{"compound": "slab model of the monoclinic ZrO₂ (110) surface (P21/c, free-standing, 8 cation layers)", "system": "after adsorption of 3 H₂O per 39 Å² on each of the two surfaces", "method": "r2SCAN+rVV10", "remark": "this method missed its lab check", "surface energy γ (mean of both faces, relative to the crystal and free H2O at 0 K) [J m⁻²]": -0.27, "ΔE per adsorbed H₂O with respect to the clean film (negative when adsorption is favored) [eV]": -1.589}
{"compound": "a shorted capacitor of wurtzite AlN (0001) between Hf(0001) electrodes", "system": "8 cation planes thick, hcp Hf strained to fit the film, single domain", "method": "r2SCAN+rVV10", "remark": "not checked against measurements", "second in-plane principal strain ε2 of the electrode lattice-matched to the film (tension positive) [%]": -2.6, "highest eigenvalue of the in-plane strain tensor of the electrode matched to the film (tension positive) [%]": -2.6}
{"compound": "pristine p(2×2)-reconstructed Si(100) with buckled dimers", "system": "C atom (in C6H15O3Si; bonded to 2 H, O and C; one of 2 alike) of reacted Si(OEt)4 (split into C6H15O3Si (on Si) and C2H5O (on Si)), θ = 0.85 nm⁻²", "method": "r2SCAN ΔSCF on r2SCAN+rVV10 geometries", "remark": "not checked against measurements; other products may be lower", "initial-state part of the C 1s shift (relative to C bonded to 2 H, O and C in gaseous Si(OEt)4) [eV]": 1.89}
{"compound": "dissociation of gaseous Mn(OH)₂ into Mn(OH) and OH", "method": "B2GP-PLYP-D3(BJ)//ωB97X-D3(BJ)", "remark": "not checked against measurements", "bond dissociation energy D_0 [eV]": 4.36}
{"compound": "Si₄O₅N₂ (amorphous)", "system": "one Xe atom, closest guest–host pair Xe···O at 2.68 Å, in one cell's bottleneck, bounded by a ring of 8 Si, 3 N and 5 O and centred 1.74 Å from the nearest atom of the glass without the guest", "method": "transition-state theory on r2SCAN+rVV10", "remark": "not checked against measurements; a learned potential made the glass; uncertain by an order of magnitude or more; a real film may be far more permeable", "base-10 logarithm of the gas permeability of that cell in mol/(m·s·Pa) at 25 °C in the dilute limit": -61.0, "base-10 logarithm of the gas permeability of that cell in mol/(m·s·Pa) at 200 °C in the dilute limit": -43.8, "base-10 logarithm of the gas permeability of that cell in mol/(m·s·Pa) at 400 °C in the dilute limit": -35.1, "base-10 logarithm of the gas permeability of that cell in mol/(m·s·Pa) at 900 °C in the dilute limit": -26.2}
{"compound": "gas-phase reaction [BaI2]2 → 2 BaI2", "method": "PBE0-D3(BJ)", "remark": "not checked against measurements", "enthalpy change of dissociation at 298 K [kJ/mol]": 210.8, "ΔrS(298 K, 1 bar) [J/(mol K)]": 191}
{"compound": "rhodium silicide (RhSi)", "space_group": "No. 62", "system": "free-standing wire, 0.62 nm across and running along [001],, longitudinal transport at 300 K, one 14-atom Rh₇Si₇ unit per period", "method": "PBEsol on rescaled r2SCAN geometries", "remark": "not checked against measurements", "ballistic-limit conductance (chemical potential shift Δμ = -0.2 eV) [G₀]": 0.704, "ballistic-limit conductance (chemical potential shift Δμ = -0.1 eV) [G₀]": 1.06, "ballistic-limit conductance (chemical potential shift Δμ = +0.1 eV) [G₀]": 1.34, "ballistic-limit conductance (chemical potential shift Δμ = +0.2 eV) [G₀]": 1.35}
{"compound": "clean RuAl(110)", "system": "surface Ru atom (bonded to 6 Al and 4 Ru, and to Cl and Al of the adsorbate; 0.1 Å above the adsorbate-free surface's top heavy atom) beside reacted AlMeCl2 (split into CH3AlCl (on Ru) and Cl (on Al and Ru)), θ = 1.00 nm⁻²", "method": "RPBE ΔSCF on r2SCAN+rVV10 geometries", "remark": "its lab check passed, but had no case like this; other products may be lower", "Ru 3d5/2 core-level shift with respect to the substrate line [eV]": 0.13}
{"compound": "La_Hf in a stack of (010)-oriented m-HfO₂ between (110)-oriented Mo electrodes", "system": "in the m-HfO₂ dielectric, 10.4 Å from the terminating plane of the electrode at interface 1, first shell of 7 O, density per area 9.4×10¹³ cm⁻²", "method": "LAK", "remark": "one site in one model; not checked against measurements", "E_form at the electrode EF vs. dhcp La and hcp Hf [eV]": 1.39}
{"compound": "gaseous Nb(SH)2", "system": "name: bis(sulfanyl)niobium", "method": "ωB97M-V//ωB97X-D3(BJ)", "remark": "the doublet is spin-contaminated, so the true gap may differ much", "electronic energy of the doublet relative to the quartet [eV]": 0.35}
{"compound": "zinc-blende ZnSe", "system": "Sn(Zn) center, in the q = +2 charge state", "method": "DFT (r2SCAN)", "Sn self-force constant (same in all directions) [eV/Å²]": 11.7}
{"compound": "CH₃CNHCH₃(ads) → CH₃CNHCH₂(ads) + H(ads) on the Rh(111) surface", "method": "harmonic transition-state theory on RPBE//rev-vdW-DF2", "log10 of the rate constant of the forward reaction in s⁻¹ at 200 °C": 3.4, "log10 of the rate constant of the forward reaction in s⁻¹ at 300 °C": 5.0, "log10 of the rate constant of the forward reaction in s⁻¹ at 400 °C": 6.2, "log10 of the backward rate constant in site⁻¹ s⁻¹ at 300 °C and unit coverages": 5.9}
{"compound": "alpha-gallium nitride", "system": "Oᵢ center, net spin moment: 1 μB for charge -1, 0 μB for charge -2, metastable defect configuration for charge -2", "method": "DFT (r2SCAN)", "remark": "one charge is never the lowest (negative U); such values missed their lab check", "E(q = -1, Req of q = -2) − E(q = -1, Req of q = -1) [eV]": 1.03, "Huang–Rhys factor S for relaxation in charge state -1 from the geometry of charge state -2": 28, "effective phonon frequency ħΩ for charge state -1 in the -1/-2 configuration coordinate diagram [meV]": 34, "E(q = -2, Req of q = -1) − E(q = -2, Req of q = -2) [eV]": 1.26, "Huang–Rhys factor S for relaxation in charge state -2 from the geometry of charge state -1": 32, "effective phonon frequency ħΩ for charge state -2 in the -1/-2 configuration coordinate diagram [meV]": 36}
{"compound": "gas-phase dissociative electron attachment e⁻ + Mo(NtBu)2(NH2)2 → Mo(NtBu)(NH2)2⁻ + NtBu", "method": "B2GP-PLYP-D3(BJ)//ωB97X-D3(BJ)", "remark": "not checked against measurements", "0 K thermochemical threshold energy [eV]": 4.67}
{"compound": "(0001)-oriented 4H-SiC with an otherwise H-saturated surface", "system": "reaction Br* + H* → HBr(g) (recombinative desorption) at two neighbouring top atoms (Si-Br and Si-H), 0.98 nm² supercell", "method": "r2SCAN+rVV10", "remark": "not checked against measurements", "reaction energy to the separated products [eV]": 4.16}
{"compound": "B-niobium pentoxide", "system": "P(Nb) center", "method": "DD-RSH-CAM", "lowest charge state that is stable [e]": -2}
{"compound": "gas-phase reaction Sn(OEt)4 → SnH(OEt)3 + MeCHO", "method": "transition-state theory on CCSD(T)//PBE0-D3(BJ)", "remark": "not checked against measurements", "decadic logarithm of k∞ in s⁻¹ at a temperature of 200 °C": -8.9, "decadic logarithm of k∞ in s⁻¹ at a temperature of 300 °C": -4.9, "decadic logarithm of k∞ in s⁻¹ at a temperature of 400 °C": -2.1}
{"compound": "clean copper (111) versus OH-terminated amorphous HfO₂ (6.7 OH/nm²)", "system": "initial uptake of trichloro(cyclopentadienyl)hafnium after the inhibitor bis(dimethylamino)dimethylsilane (100 Pa; a full layer wherever it stays), at 10 Pa precursor", "method": "transition-state theory on r2SCAN+rVV10 (no better than guessing on published processes)", "remark": "this method missed its lab check on sticking probabilities; first steps on ideal surfaces, not a film's selectivity; one patch of a glass that a learned potential made; the limits are for a further step that takes 1 s or no time; this approach missed its lab check on selectivity; uptake on HfO2 is rough", "lower limit of log_10[R_uptake(Cu(111))/R_uptake(HfO₂)] at 150 °C": 10.2, "lower limit of log_10[R_uptake(Cu(111))/R_uptake(HfO₂)] at 250 °C": 5.5, "lower limit of log_10[R_uptake(Cu(111))/R_uptake(HfO₂)] at 350 °C": 2.3, "upper limit of the log10 uptake-rate ratio Cu(111)/HfO₂ at 150 °C": 13.1, "upper limit of the log10 uptake-rate ratio Cu(111)/HfO₂ at 250 °C": 11.2, "upper limit of the log10 uptake-rate ratio Cu(111)/HfO₂ at 350 °C": 9.9}
{"compound": "crystalline In₂O₃", "space_group": "Ia-3", "system": "etch reaction 1/2 In2O3(s) + 3 HCl(g) + 2 CO(g) → InCl3(CO)2(g) + 1.5 H2O(g)", "method": "RPBE//r2SCAN+rVV10", "remark": "only r2SCAN+rVV10 has a lab check's verdict", "overall reaction energy, normalized per atom removed [eV]": -1.47}
{"compound": "clean W(110)", "system": "reaction [CH3S]* + MoCl5 → Cl* + [CH3S]MoCl4* at a full inhibitor layer of methanethiol (bound by MeSH → CH3S* + ½ H2; 8.1 per nm²), 1.48 nm² supercell", "method": "r2SCAN+rVV10", "remark": "not checked against measurements; a product has no bond to the surface, and might desorb", "ΔE, separated reactants → adsorbed products [eV]": -2.23, "reaction energy including product desorption, relative to the separated reactants [eV]": -0.08}
{"compound": "interstitial H in non-crystalline In-Ga oxide of metal ratio In:Ga = 3:1", "system": "Δμ = 0 relative to ½H₂, EF = CBM, sample 1 with 180 atoms", "method": "DFT (r2SCAN)", "remark": "a learned potential made the glass; not checked against measurements; includes a lasting rearrangement of the glass", "most-stable-site formation energy (charge -1, OH plus two adjacent trapped electrons) [eV]": 0.16}
{"compound": "pseudomorphic Ag/Pd(100)", "method": "DFT (PBEsol)", "remark": "the same calculation in r2SCAN+rVV10 missed its lab check on wetting", "ΔE per atom for adding monolayer 1 from unstrained bulk metal (< 0 for wetting) [eV]": -0.42, "per-atom energy of added monolayer 2 with the unstrained bulk metal as zero [eV]": 0.01, "per-atom energy of added monolayer 3 with the unstrained bulk metal as zero [eV]": 0.02, "Δγ for the first monolayer, bulk-metal reference [J m⁻²]": -0.91, "first-layer binding energy per atom with respect to isolated gas-phase atoms (positive if bound) [eV]": 3.51, "energy of the substrate-capped first monolayer relative to the uncapped overlayer, per film atom [eV]": 0.36}
{"compound": "TiN(001)/amorphous Al₂O₃/TiN(001) with an excess of 5.2 O atoms nm⁻²", "system": "N atom (bonded to 6 Ti at 1.97 to 2.55 Å; 2.2 Å from the defect's centre; 1.9 Å into the electrode from the electrode's outer plane) at interstitial O (3.2 Å into the electrode from the electrode's outer plane) in a stack", "method": "PBEsol ΔSCF on r2SCAN geometries", "remark": "atoms' shifts narrowly missed their lab check; one small model of the interface; the stack has a lower, rebuilt form", "XPS binding-energy shift of N 1s from the same atom's defect-free value [eV]": -0.64, "initial-state N 1s binding energy shift relative to the same atom in the defect-free structure [eV]": -0.45, "final-state component of the N 1s CLS vs. the same atom in the defect-free cell [eV]": -0.19}
{"compound": "CH₃CH₂CH on Si-terminated TaSi₂(101̄2)", "method": "rev-vdW-DF2", "remark": "this method missed its lab check", "E_f (vs. CH₄(g), H₂(g)) [eV]": 1.71}